Relaxed structures from a DFT study of an O vacancy near the interface of Al2O3 on Ge(001)

They can include metastable forms and reference structures, such as a clean host or a free molecule. Learned potentials proposed many of the starting structures, and made any amorphous part.

A periodic cell (Al52Ge96H4O89), relaxed in HSE06:
241
Lattice="11.3521 0 0 0 11.3521 0 0.9681 0.4424 29.8057" pbc="T T T"
O 8.537 8.743 0.101
Ge 2.05 1.972 0.539
Ge 4.373 4.217 0.54
Ge 5.001 10.575 0.476
Ge 7.462 1.443 0.655
Ge 10.594 4.897 0.747
Ge 1.064 6.579 0.792
Ge 7.464 7.463 0.849
Ge 9.893 9.72 0.866
Ge 3.339 0.334 1.923
Ge 5.971 2.927 1.946
Ge 0.303 3.06 1.942
Ge 3.062 5.771 1.954
Ge 5.842 8.816 2.016
Ge 8.844 5.866 2.116
Ge 0.24 8.489 2.087
Ge 8.786 0.098 2.158
Ge 1.752 10.136 3.237
Ge 4.465 7.269 3.348
Ge 10.284 1.572 3.395
Ge 7.333 4.419 3.382
Ge 4.634 1.601 3.53
Ge 1.76 4.341 3.478
Ge 7.356 10.039 3.543
Ge 10.186 7.246 3.633
Ge 0.36 0.15 4.789
Ge 8.8 2.99 4.792
Ge 5.931 5.867 4.793
Ge 3.083 8.7 4.778
Ge 5.989 0.142 4.928
Ge 3.162 2.971 4.917
Ge 0.312 5.766 4.887
Ge 8.775 8.673 4.98
Ge 1.733 1.539 6.295
Ge 7.421 1.581 6.289
Ge 4.563 4.442 6.273
Ge 10.214 4.374 6.267
Ge 7.344 7.22 6.309
Ge 1.699 7.261 6.254
Ge 4.524 10.064 6.257
Ge 10.258 10.122 6.268
Ge 3.145 0.12 7.702
Ge 8.844 0.171 7.704
Ge 0.281 2.967 7.683
Ge 5.979 3.004 7.684
Ge 3.131 5.848 7.677
Ge 8.804 5.8 7.684
Ge 0.276 8.66 7.685
Ge 5.937 8.666 7.695
Ge 4.566 1.561 9.113
Ge 10.24 1.578 9.138
Ge 1.706 4.408 9.094
Ge 7.409 4.389 9.11
Ge 10.209 7.228 9.121
Ge 4.535 7.252 9.108
Ge 1.706 10.068 9.091
Ge 7.392 10.084 9.097
Ge 6.017 0.171 10.544
Ge 3.094 2.951 10.517
Ge 8.805 2.977 10.548
Ge 5.987 5.834 10.471
Ge 11.651 5.816 10.548
Ge 3.094 8.648 10.504
Ge 8.784 8.654 10.538
Ge 11.679 11.505 10.504
Ge 4.559 4.409 11.83
Ge 4.517 10.082 11.862
Ge 10.236 10.12 11.882
Ge 1.689 1.537 12.01
Ge 7.44 1.569 12.025
Ge 10.258 4.349 11.966
Ge 7.35 7.216 11.962
Ge 1.697 7.273 11.982
Ge 5.933 3.053 13.309
Ge 3.169 5.783 13.276
Ge 8.837 5.793 13.333
Ge 5.858 8.664 13.301
Ge 11.627 8.773 13.355
Ge 3.155 11.442 13.372
Ge 8.965 11.519 13.414
Ge 11.55 2.861 13.48
Ge 7.351 10.095 14.569
Ge 4.647 1.501 14.717
Ge 1.79 4.322 14.667
Ge 10.184 7.334 14.702
Ge 7.461 4.327 14.769
Ge 4.47 7.213 14.779
Ge 1.668 10.162 14.892
Ge 10.132 1.601 15.18
Ge 11.762 5.919 15.857
Ge 6.45 0.489 15.95
Ge 6.267 6.053 15.989
Ge 8.527 8.602 16.033
Ge 3.084 2.764 16.109
Ge 2.779 8.387 16.186
Ge 7.918 2.472 16.357
Ge 0.603 0.379 16.576
O 7.455 7.25 16.665
O 1.469 7.117 16.861
H 11.043 5.238 17.036
O 1.771 1.867 17.096
O 6.36 3.109 17.343
O 9.033 9.552 17.373
H 5.967 11.522 17.356
O 3.516 9.129 17.545
O 3.561 3.523 17.643
O 5.793 5.827 17.714
O 8.695 2.317 18.018
O 11.867 10.781 18.007
O 6.413 9.144 18.173
Al 5.255 4.187 18.371
Al 6.584 7.362 18.515
Al 1.839 3.141 18.578
Al 0.995 6.738 18.608
Al 4.75 9.168 18.735
O 1.708 5.098 18.839
Al 7.048 2.321 18.945
O 11.409 3.117 18.918
Al 8.353 9.386 19.002
O 5.794 1.148 19.095
O 10.734 6.206 19.323
O 8.118 7.585 19.374
O 1.3 8.207 19.421
Al 11.755 9.735 19.438
Al 9.882 2.201 19.499
O 5.053 7.649 19.581
O 6.582 3.851 19.702
O 4.359 4.735 19.794
O 10.085 9.133 19.775
Al 11.186 4.577 20.012
O 4.451 10.308 20.061
O 7.646 10.562 20.114
Al 5.993 11.273 20.241
O 8.124 1.82 20.313
O 2.461 3.003 20.252
Al 9.764 7.437 20.286
O 10.439 0.764 20.37
Al 2.719 4.876 20.361
O 9.748 3.741 20.624
O 1.384 10.653 20.743
Al 5.614 4.354 21.087
O 3.015 6.481 21.182
Al 3.09 10.424 21.227
O 1.022 5.036 21.291
Al 4.559 7.431 21.262
Al 8.398 3.09 21.534
Al 8.285 11.603 21.528
Al 11.595 0.453 21.611
O 5.68 6.037 21.628
O 11.131 7.44 21.735
Al 1.368 6.723 21.767
O 8.748 7.006 21.789
O 6.335 0.406 21.916
Al 2.764 2.326 21.883
O 4.541 3.291 22.034
O 3.514 0.616 22.067
O 3.344 8.858 22.107
Al 7.065 6.901 22.234
O 6.02 8.337 22.239
O 1.005 1.87 22.327
O 7.273 4.204 22.283
O 8.842 1.719 22.556
Al 9.977 7.206 23.04
Al 5.036 0.525 23.094
O 11.266 10.89 23.125
O 2.598 3.235 23.503
O 1.742 7.002 23.544
Al 9.54 10.326 23.531
Al 4.321 3.413 23.784
Al 2.892 8.393 23.775
Al 5.666 8.905 23.841
O 7.344 6.423 23.934
Al 0.917 2.678 24.01
Al 7.114 4.551 24.032
O 9.911 8.569 24.138
O 4.999 10.447 24.081
O 10.419 5.867 24.161
O 4.918 1.835 24.287
Al 8.912 1.85 24.271
O 10.353 2.922 24.387
O 4.41 7.653 24.426
O 7.415 2.798 24.525
O 5.292 4.771 24.482
O 2.387 9.867 24.622
Al 0.927 10.921 24.568
Al 12.133 6.02 24.663
O 9.029 11.527 24.874
O 1.305 1.232 25.049
O 0.907 4.339 25.117
O 6.896 8.821 25.102
Al 9.987 4.428 25.325
Al 4.911 6.252 25.479
Al 7.671 7.225 25.493
O 8.197 4.765 25.606
O 11.266 10.059 25.687
Al 10.681 8.355 25.91
Al 5.234 1.446 26.016
O 12.04 7.068 26.058
Al 3.284 10.153 26.25
O 6.634 11.707 26.219
Al 7.365 3.242 26.272
O 3.731 0.597 26.371
O 9.081 7.591 26.433
Al 6.435 9.973 26.417
O 6.327 6.66 26.537
Al 8.476 11.636 26.627
Al 2.131 1.437 26.731
O 8.618 2.131 26.726
O 2.745 3.119 26.668
O 3.706 5.859 26.679
O 5.744 2.949 26.785
Al 0.913 3.859 26.904
O 2.823 8.48 26.881
O 10.469 4.078 26.983
O 4.864 9.657 27.054
O 1.748 10.976 27.237
Al 2.104 6.869 27.261
O 7.983 9.95 27.331
O 11.946 2.191 27.463
Al 11.302 10.55 27.454
Al 3.383 4.376 27.65
O 10.016 11.737 27.551
Al 10.158 2.264 27.71
O 10.721 8.88 27.687
O 1.721 5.127 27.851
Al 9.008 8.641 27.973
Al 6.385 6.766 28.345
Al 3.877 8.646 28.406
O 2.477 7.389 28.944
O 7.979 7.47 28.924
H 5.529 10.505 28.939
O 2.616 1.37 29.013
O 6.289 5.161 28.99
O 5.192 7.734 29.038
Al 2.167 11.043 28.99
H 10.971 5.034 29.189
O 9.519 2.612 29.333
O 11.796 10.788 29.304
O 3.923 3.803 29.38
O 3.293 9.906 29.487
O 7.277 0.755 29.718

A periodic cell (Al52Ge96H4O89), relaxed in HSE06:
241
Lattice="11.3521 0 0 0 11.3521 0 0.9681 0.4424 29.8057" pbc="T T T"
O 8.515 8.757 0.103
Ge 4.375 4.244 0.499
Ge 4.982 10.56 0.459
Ge 2.052 1.976 0.563
Ge 7.448 1.425 0.663
Ge 10.591 4.888 0.758
Ge 1.067 6.559 0.818
Ge 7.458 7.458 0.823
Ge 9.869 9.714 0.874
Ge 3.341 0.329 1.926
Ge 5.966 2.944 1.919
Ge 0.302 3.058 1.958
Ge 3.067 5.758 1.971
Ge 5.83 8.8 1.996
Ge 8.838 5.871 2.111
Ge 0.232 8.488 2.083
Ge 8.774 0.092 2.173
Ge 1.747 10.134 3.236
Ge 10.278 1.569 3.401
Ge 7.331 4.419 3.375
Ge 4.464 7.266 3.351
Ge 4.639 1.61 3.517
Ge 1.761 4.332 3.491
Ge 7.34 10.025 3.538
Ge 10.184 7.245 3.632
Ge 0.356 0.147 4.791
Ge 8.796 2.991 4.791
Ge 5.931 5.864 4.792
Ge 3.081 8.699 4.776
Ge 5.987 0.144 4.92
Ge 3.165 2.962 4.921
Ge 0.312 5.767 4.888
Ge 8.769 8.669 4.978
Ge 1.732 1.534 6.297
Ge 7.419 1.579 6.287
Ge 4.562 4.441 6.273
Ge 10.213 4.374 6.265
Ge 7.343 7.217 6.31
Ge 1.698 7.261 6.254
Ge 4.521 10.068 6.252
Ge 10.252 10.12 6.266
Ge 3.143 0.118 7.703
Ge 8.841 0.17 7.704
Ge 0.28 2.967 7.681
Ge 5.979 3.004 7.683
Ge 3.131 5.848 7.678
Ge 8.805 5.8 7.683
Ge 0.275 8.661 7.683
Ge 5.936 8.669 7.69
Ge 4.564 1.56 9.11
Ge 10.241 1.577 9.135
Ge 1.705 4.409 9.094
Ge 7.411 4.389 9.108
Ge 10.208 7.232 9.118
Ge 4.535 7.255 9.107
Ge 1.705 10.066 9.092
Ge 7.388 10.085 9.099
Ge 6.012 0.174 10.547
Ge 3.093 2.948 10.514
Ge 8.807 2.977 10.544
Ge 5.991 5.837 10.469
Ge 11.65 5.823 10.545
Ge 3.098 8.652 10.506
Ge 8.785 8.655 10.537
Ge 11.678 11.503 10.504
Ge 4.565 4.404 11.82
Ge 4.516 10.087 11.874
Ge 10.233 10.123 11.886
Ge 1.69 1.532 12.008
Ge 7.441 1.573 12.023
Ge 10.256 4.355 11.957
Ge 7.353 7.22 11.962
Ge 1.697 7.28 11.979
Ge 5.937 3.055 13.31
Ge 3.176 5.783 13.254
Ge 8.833 5.787 13.332
Ge 5.872 8.674 13.306
Ge 11.626 8.779 13.359
Ge 3.148 11.442 13.389
Ge 8.959 11.524 13.416
Ge 11.554 2.87 13.462
Ge 1.802 4.321 14.64
Ge 7.361 10.102 14.596
Ge 4.652 1.506 14.722
Ge 10.192 7.32 14.693
Ge 7.452 4.335 14.782
Ge 4.475 7.211 14.753
Ge 1.657 10.163 14.917
Ge 10.131 1.628 15.154
Ge 11.778 5.903 15.834
Ge 6.455 0.507 15.971
Ge 6.262 6.07 15.997
Ge 8.554 8.592 16.035
Ge 3.106 2.796 16.101
Ge 2.793 8.37 16.159
Ge 7.932 2.484 16.37
Ge 0.584 0.44 16.558
O 7.442 7.274 16.672
O 1.519 7.071 16.819
H 11.061 5.225 17.016
O 1.774 1.909 17.078
O 6.367 3.117 17.382
O 9.098 9.508 17.385
H 5.959 11.52 17.366
O 3.624 9.128 17.457
O 3.583 3.544 17.641
O 5.802 5.841 17.724
O 8.709 2.341 18.042
O 11.732 10.978 18.061
O 6.5 9.171 18.245
Al 5.259 4.217 18.397
Al 6.613 7.353 18.549
Al 1.855 3.151 18.565
Al 1.01 6.756 18.583
Al 4.797 9.178 18.699
O 1.703 5.091 18.804
Al 7.051 2.384 18.972
O 11.421 3.08 18.954
Al 8.37 9.357 18.997
O 5.833 1.202 19.232
O 1.289 8.322 19.18
O 10.768 6.207 19.318
O 8.16 7.563 19.382
Al 11.718 9.773 19.368
Al 9.883 2.248 19.508
O 5.065 7.669 19.568
O 6.595 3.915 19.732
O 4.371 4.77 19.822
O 10.086 9.152 19.826
Al 11.214 4.584 20.019
O 4.472 10.372 19.953
O 7.753 10.622 20.106
O 2.495 3.004 20.219
O 8.139 1.883 20.329
Al 2.716 4.915 20.329
Al 9.803 7.425 20.323
Al 6.057 11.238 20.259
O 10.312 0.725 20.509
O 9.774 3.746 20.659
O 1.372 10.684 20.687
Al 5.624 4.417 21.133
O 2.956 6.561 21.079
Al 3.103 10.459 21.098
Al 8.628 0.338 21.301
O 1.068 4.954 21.273
Al 4.522 7.481 21.256
Al 11.636 0.429 21.643
Al 8.417 3.121 21.591
O 5.657 6.12 21.687
O 11.169 7.359 21.709
O 8.779 6.975 21.809
Al 2.728 2.383 21.87
Al 1.396 6.597 21.92
O 3.455 0.644 22.008
O 3.504 8.966 22.009
O 6.268 11.456 22.045
O 4.56 3.3 22.06
O 6.249 8.5 22.105
O 0.979 1.879 22.317
O 7.267 4.216 22.312
Al 7.078 6.967 22.275
O 8.831 1.662 22.556
Al 10.039 7.107 23.05
Al 4.884 0.569 23.081
O 11.249 10.864 23.131
Al 6.681 9.841 23.15
O 2.578 3.229 23.501
O 1.708 6.695 23.581
Al 9.582 10.236 23.686
Al 4.299 3.441 23.809
Al 3.796 9.027 23.777
O 7.385 6.426 23.943
O 5.051 10.344 23.883
Al 0.896 2.672 24.043
Al 7.108 4.572 24.076
O 9.98 8.495 24.129
O 10.38 5.789 24.22
O 4.83 1.812 24.309
Al 8.875 1.816 24.282
O 10.305 2.881 24.394
O 4.41 7.57 24.401
O 7.37 2.749 24.506
O 5.301 4.754 24.526
O 2.557 10.007 24.641
Al 0.992 10.88 24.559
Al 12.121 5.923 24.724
O 7.077 9.084 24.845
O 9.025 11.497 24.895
O 1.298 1.209 25.044
O 0.861 4.233 25.174
Al 9.943 4.381 25.364
Al 7.623 7.442 25.369
Al 4.883 6.314 25.45
O 8.162 4.682 25.637
O 11.307 10.007 25.658
Al 10.712 8.285 25.919
Al 5.189 1.441 26.049
O 12.006 6.985 26.128
O 6.588 11.692 26.136
Al 7.329 3.194 26.265
Al 6.391 9.949 26.289
O 3.716 0.585 26.446
O 9.039 7.634 26.375
Al 3.216 10.15 26.367
O 6.329 6.856 26.476
Al 8.426 11.603 26.642
Al 2.109 1.431 26.737
O 8.573 2.082 26.741
O 2.745 3.096 26.691
O 3.745 5.867 26.734
O 5.717 2.921 26.812
Al 0.886 3.827 26.952
O 10.432 4.028 27.025
O 2.739 8.51 26.977
O 4.848 9.612 26.979
Al 2.114 6.845 27.271
O 7.903 9.933 27.305
O 1.712 10.984 27.26
Al 11.282 10.524 27.445
O 11.925 2.151 27.475
O 9.986 11.694 27.536
Al 10.13 2.228 27.712
Al 3.394 4.368 27.651
O 10.688 8.867 27.677
O 1.723 5.097 27.865
Al 8.966 8.637 27.919
Al 6.377 6.818 28.286
Al 3.861 8.619 28.44
O 6.228 5.198 28.91
O 7.99 7.459 28.903
H 5.514 10.509 28.912
O 2.536 7.314 28.979
Al 2.13 11.048 29.019
O 2.576 1.369 29.059
O 5.234 7.794 29.063
H 10.972 5.018 29.2
O 9.517 2.57 29.343
O 11.763 10.771 29.307
O 3.926 3.79 29.392
O 3.276 9.911 29.482
O 7.267 0.74 29.718

A periodic cell (Al52Ge96H4O90), relaxed in r2SCAN:
242
Lattice="11.3521 0 0 0 11.3521 0 0.9681 0.4424 29.8057" pbc="T T T"
O 8.486 8.817 0.138
Ge 5.062 10.573 0.296
Ge 4.409 4.23 0.447
Ge 2.063 1.947 0.461
Ge 7.549 1.46 0.634
Ge 10.62 4.909 0.63
Ge 1.074 6.594 0.704
Ge 7.463 7.472 0.842
Ge 9.892 9.725 0.904
Ge 3.394 0.332 1.808
Ge 0.305 3.064 1.843
Ge 5.974 2.921 1.865
Ge 3.074 5.779 1.852
Ge 5.83 8.841 1.948
Ge 8.876 5.855 2.043
Ge 0.256 8.468 2.058
Ge 8.764 0.076 2.184
Ge 1.779 10.134 3.162
Ge 10.285 1.596 3.332
Ge 7.354 4.412 3.307
Ge 4.447 7.279 3.271
Ge 1.756 4.351 3.394
Ge 4.633 1.6 3.461
Ge 7.315 10.031 3.531
Ge 10.188 7.231 3.594
Ge 0.368 0.161 4.713
Ge 8.805 2.995 4.745
Ge 5.929 5.868 4.71
Ge 3.077 8.697 4.727
Ge 3.148 2.975 4.84
Ge 0.315 5.755 4.843
Ge 5.97 0.155 4.901
Ge 8.765 8.661 4.936
Ge 1.728 1.544 6.237
Ge 7.42 1.593 6.247
Ge 4.551 4.45 6.202
Ge 10.21 4.372 6.227
Ge 1.693 7.262 6.209
Ge 4.506 10.062 6.219
Ge 10.254 10.13 6.203
Ge 7.332 7.209 6.259
Ge 0.273 2.962 7.642
Ge 5.965 3.022 7.628
Ge 8.791 5.793 7.638
Ge 3.127 5.852 7.634
Ge 0.267 8.669 7.631
Ge 3.124 0.12 7.657
Ge 8.841 0.172 7.659
Ge 5.926 8.66 7.651
Ge 4.556 1.565 9.051
Ge 10.236 1.575 9.108
Ge 1.693 4.411 9.051
Ge 7.382 4.405 9.075
Ge 10.194 7.233 9.06
Ge 4.523 7.257 9.082
Ge 1.687 10.073 9.056
Ge 7.379 10.084 9.053
Ge 5.986 0.17 10.496
Ge 3.091 2.95 10.464
Ge 8.775 2.978 10.495
Ge 11.632 5.832 10.497
Ge 5.976 5.853 10.466
Ge 8.771 8.643 10.486
Ge 3.078 8.662 10.478
Ge 11.668 11.498 10.494
Ge 4.54 4.398 11.797
Ge 10.198 4.387 11.896
Ge 1.676 7.283 11.949
Ge 4.489 10.103 11.855
Ge 10.225 10.08 11.85
Ge 1.713 1.536 11.979
Ge 7.413 1.563 11.972
Ge 7.336 7.259 11.959
Ge 3.154 5.791 13.228
Ge 11.54 2.904 13.346
Ge 5.905 3.033 13.279
Ge 8.804 5.813 13.326
Ge 5.853 8.73 13.313
Ge 8.887 11.442 13.339
Ge 11.607 8.759 13.365
Ge 3.163 11.457 13.422
Ge 1.703 4.369 14.582
Ge 7.414 4.314 14.723
Ge 4.457 7.225 14.725
Ge 10.158 7.332 14.725
Ge 7.29 10.169 14.687
Ge 4.678 1.524 14.799
Ge 10.236 1.476 14.931
Ge 1.662 10.135 14.929
Ge 11.727 5.911 15.893
Ge 6.247 6.066 15.94
Ge 2.947 2.784 15.981
Ge 6.572 0.698 16.117
Ge 8.358 2.523 16.107
Ge 8.492 8.6 16.061
Ge 2.787 8.35 16.195
Ge 0.57 0.385 16.576
O 7.43 7.215 16.673
O 1.492 7.08 16.865
O 1.738 1.865 17.061
H 11.045 5.181 17.052
O 8.963 9.534 17.424
O 9.134 3.181 17.522
O 3.373 3.651 17.513
H 6.148 11.6 17.512
O 3.576 9.046 17.55
O 5.671 5.827 17.654
O 6.169 3.066 17.811
O 11.607 11.07 18.118
Al 4.964 4.236 18.163
O 6.404 9.072 18.257
Al 1.875 3.142 18.583
Al 6.534 7.273 18.583
Al 1.004 6.889 18.654
Al 4.732 9.081 18.821
O 11.497 3.182 18.928
O 1.746 5.217 18.943
Al 8.223 9.307 19.04
Al 9.78 2.682 19.064
Al 6.831 2.288 19.237
O 1.156 8.472 19.246
O 10.781 6.259 19.34
O 8.08 7.469 19.398
O 8.471 1.625 19.582
Al 11.532 9.955 19.561
O 5.043 7.562 19.678
O 4.45 4.636 19.767
O 9.931 9.115 19.818
O 5.643 1.286 19.911
Al 11.289 4.666 20.038
O 4.432 10.243 20.103
O 2.53 2.998 20.249
O 7.565 10.568 20.177
Al 9.752 7.423 20.322
O 6.963 3.634 20.405
Al 2.766 4.881 20.41
O 9.74 3.868 20.467
Al 5.92 11.133 20.599
O 10.464 11.558 20.636
O 1.465 10.66 20.791
Al 5.525 4.307 21.125
Al 8.778 11.598 21.127
O 3.084 6.443 21.261
Al 3.109 10.357 21.299
O 1.074 4.968 21.38
Al 8.37 3.406 21.474
Al 4.69 7.443 21.459
O 5.704 5.93 21.739
O 11.234 7.415 21.733
Al 11.738 0.345 21.784
O 8.84 7.017 21.85
Al 2.777 2.307 21.933
Al 1.434 6.633 21.908
O 4.554 3.256 22.113
O 8.58 1.778 22.222
O 6.322 8.264 22.154
O 3.452 8.827 22.157
O 3.448 0.533 22.258
O 0.993 1.893 22.319
Al 7.195 6.647 22.348
O 6.011 11.037 22.397
O 7.826 4.608 22.61
O 8.646 10.288 22.55
Al 7.023 9.654 23.006
Al 10.091 7.184 23.071
O 11.376 10.847 23.271
O 2.594 3.247 23.514
Al 4.766 11.672 23.5
O 1.723 6.981 23.629
Al 2.989 8.318 23.826
Al 4.319 3.426 23.868
Al 8.793 1.858 24.031
Al 0.896 2.698 24.03
Al 9.78 10.322 24.003
O 7.329 6.512 24.11
Al 7.211 4.629 24.236
O 10.442 5.847 24.229
O 10.043 8.491 24.215
O 10.264 2.935 24.284
O 4.352 7.432 24.328
O 4.799 1.819 24.441
O 5.375 4.73 24.534
O 7.368 2.774 24.622
O 2.43 9.829 24.629
Al 12.139 6.009 24.769
O 7.227 9.216 24.785
O 4.985 10.493 24.788
Al 1.013 10.899 24.755
O 8.985 11.684 24.775
O 1.311 1.26 25.067
O 0.915 4.301 25.141
Al 9.949 4.396 25.34
Al 5.011 6.309 25.429
Al 7.64 7.591 25.436
O 11.037 10.152 25.666
O 8.188 4.699 25.767
Al 10.706 8.335 26.01
Al 3.696 10.053 26.046
Al 6.411 10.209 26.118
Al 5.025 1.533 26.205
O 12.097 7.087 26.156
Al 7.247 3.242 26.393
O 6.523 0.621 26.528
O 6.345 6.963 26.512
O 9.042 7.707 26.456
O 3.646 0.505 26.559
O 2.793 3.031 26.608
O 3.896 5.804 26.693
Al 2.054 1.401 26.792
O 3.058 8.454 26.795
O 5.478 3.158 26.871
Al 1.003 3.871 26.939
O 10.504 4.094 26.99
Al 2.302 6.808 27.241
O 5.101 9.651 27.179
O 1.495 11.025 27.207
O 8.354 2.336 27.335
O 7.865 10.048 27.375
Al 8.076 0.524 27.525
O 11.931 2.234 27.516
Al 3.766 4.184 27.468
Al 11.118 10.678 27.501
O 9.868 0.527 27.736
O 10.668 8.973 27.74
Al 10.144 2.409 27.825
O 1.904 5.091 27.822
Al 8.926 8.744 27.966
Al 6.366 6.869 28.31
Al 3.975 8.709 28.388
H 5.6 10.521 28.725
O 2.596 1.35 28.945
O 6.266 5.202 28.856
O 2.466 7.503 28.883
O 7.967 7.519 28.925
Al 2.114 11.013 28.888
H 10.989 5.111 29.065
O 5.175 7.729 29.172
O 4.032 3.705 29.335
O 7.482 0.726 29.43
O 3.324 9.973 29.436
O 11.759 10.845 29.363
O 9.784 2.706 29.569
